Calculations on yttrium-site zirconium paired with a native oxygen interstitial (Zr_Y–O_i) in cubic yttrium sesquioxide (charge 0, spin 1/2, on the Y site with 6 O at a mean 2.28 Å, about C1 symmetry, nucleus: Y with 7 O at 2.23 to 2.52 Å, 2.52 Å from the atom with the most spin) with HSE06 (remark: this charge is never the stable one; the isotropic part lacks core polarization) yield an isotropic ⁸⁹Y hyperfine coupling a of -0.37 MHz and an axial ⁸⁹Y hyperfine coupling b (A∥ = a + 2b) of -1.40 MHz.

Calculations on oxygen-site fluorine paired with zirconium-site yttrium (FO–YZr) in ordered Hf0.5Zr0.5O2 [Pc] (polar orthorhombic phase, Hf and Zr in alternate (001) planes, charge -1, spin 1/2, on the O site with 1 Hf and 2 Zr at a mean 2.11 Å, about C1 symmetry, nucleus: Y with 7 O at 2.14 to 3.05 Å and 1 F at 2.34 Å, part of the defect, 4.01 Å from the atom with the most spin) with DD-PBE0 on HSE06 geometries (remark: hardly checked against measurements for such a metal; this charge is never the stable one; the isotropic part lacks core polarization) yield an isotropic ⁸⁹Y hyperfine coupling a of 0.12 MHz and an axial ⁸⁹Y hyperfine coupling b (A∥ = a + 2b) of -0.04 MHz.

Calculations on Y on Al's site next to Y on Al's site in alpha-Al2O3 [R-3c] (charge +1, spin 1/2, about C1 symmetry, nucleus: Y with 8 O at 2.07 to 3.00 Å, part of the defect, 4.12 Å from the atom with the most spin) with PBEsol on HSE06 geometries (remark: the isotropic part lacks core polarization) yield an isotropic ⁸⁹Y hyperfine coupling a of -4.85 MHz and an axial ⁸⁹Y hyperfine coupling b (A∥ = a + 2b) of -5.65 MHz.